First-principles data

NH$_2$/NH-terminated a-Si$_3$N$_4$ (4.3 NH$_2$ nm⁻², 4.3 NH nm⁻²), etch step (*N)2(*NH)SiF + HF(g) + H2O(g) → (*N)(*NH)SiF2 + *NH + H2O(g) (HF breaking the Si-N back bond (to *N), with H2O as the proton's relay), Si site, starting coordination 1 F (1.61 Å) + 3 N (1.70, 1.78, 1.82 Å), rupture of the 1.78 Å bond, lateral cell area 1.16 nm²; rev-vdW-DF2//r²SCAN+rVV10 (remark: not checked against measurements; one patch of a glass that a learned potential made; one site of one small amorphous model; the surface is metastable, as it has a lower form); total adsorption energy of the two co-adsorbed reactants (negative for exothermic adsorption): -1.33 eV; reaction energy ΔE at the most favourable site found (isolated reactants to isolated products): -1.90 eV
α-cristobalite SiO$_2$(101) at a single-silanol coverage of 4.9 groups/nm², etch step (*O)Si(OH)3 + H2O(g) + NH3(g) → *OH + NH3(g) + Si(OH)4(g) (H2O breaking the last Si-O back bond, with NH3 as the proton's relay; once the site has reacted with 2 H2O), simulation box with 1.63 nm² in-plane area; HSE06-D3(BJ)//r²SCAN+rVV10 with a ωB97M-V cluster correction (remark: not checked against measurements); total adsorption energy of the two co-adsorbed reactants (negative for exothermic adsorption): -1.22 eV; reaction energy ΔE$_r$ (free reactants → free products): 0.71 eV; ΔE (separated reactants → adsorbed products): -0.85 eV; total desorption energy of the two gaseous products: 1.56 eV
Si(100) 2×1 with both atoms of every dimer bearing one H, etch step (*Ge)2(*SiH)SiF + HF(g) + H2O(g) → (*Ge)(*SiH)SiF2 + *GeH + H2O(g) (HF breaking the Si-Ge back bond, with H2O as the proton's relay; Ge in place of two of the site's Si neighbours), periodic surface cell, 1.18 nm² in area; r²SCAN+rVV10 (remark: not checked against measurements); total adsorption energy of both molecules before reaction, negative if bound: -0.90 eV; reaction energy ΔE = E(separated products) − E(separated reactants): -0.76 eV; ΔE$_{rxn}$ (separated reactants → adsorbed products, before desorption): -1.11 eV; energy of the desorbed gaseous product relative to its adsorbed state: 0.35 eV
Si$_{0.5}$Ge$_{0.5}$(100)-(2×1) with its dimer atoms each bearing one H, etch step (*Si)SiF3 + HF(g) + H2O(g) → *SiH + H2O(g) + SiF4(g) (HF breaking the last Si-Si back bond, with H2O as the proton's relay; once the site has reacted with 2 HF), starting bonds around one Si of the site, in Å: r(Si–F) = 1.58, 1.59 and 1.59, r(Si–Si) = 2.33, lateral cell area 1.22 nm²; RPBE//r²SCAN+rVV10 (remark: not checked against measurements; one random arrangement of the alloy); total adsorption energy of both molecules before reaction, negative if bound: -0.29 eV; reaction energy ΔE = E(separated products) − E(separated reactants): -1.86 eV; ΔE$_{rxn}$ (separated reactants → adsorbed products, before desorption): -1.61 eV; total desorption energy of both gaseous products: -0.25 eV
Ge(100)-2×1 with the dangling bond of every dimer atom saturated by one H, etch step (*Ge)2(*GeH)GeH + HF(g) + H2O(g) → (*Ge)2(*GeH)GeF + H2(g) + H2O(g) (HF replacing H, with H2O as the proton's relay), simulation box with 1.28 nm² in-plane area; HSE06-D3(BJ)//r²SCAN+rVV10 with a CCSD(T) cluster correction (remark: not checked against measurements); total adsorption energy of the two co-adsorbed reactants (negative for exothermic adsorption): -0.65 eV; reaction energy ΔE$_r$ (free reactants → free products): -0.22 eV; ΔE (separated reactants → adsorbed products): -0.68 eV; total desorption energy of the two gaseous products: 0.46 eV